Simulation summary

BeB2Te4 [I-4, no. 82] (no spin) was studied in DFT (r2SCAN), where its density equals 5.69 g/cm³ and its cohesive energy equals 3.54 eV/atom. Within DFT (PBE), Rb2RuF6 [P-3m1] is found to have a density of 4.02 g/cm³, an energy above competing phases of -86 meV/atom, a cohesive energy of 4.03 eV/atom and a states at Fermi level of 1.07 per eV per atom.